Calculations on monoclinic potassium pyrocarbonate (K2C2O5) in C2, no. 5 with r2SCANh yield a calculated least direct gap of 6.62 eV and a density of 2.36 g/cm³.
In experiments on SiC (3C, F-43m), the smallest direct gap is 6.0 eV (298 K). Calculations on orthorhombic silicon carbide (SiC) in Cmc2_1, no. 36 with HSE yield a calculated least direct gap of 3.62 eV.